DFT results

Zr8C5N3 (space group R-3m), S(C) center (site 2 of 3), 1 of 10 replaced by SevenNet-l3i5 (machine-learned potential) => substitutional energy -0.59 eV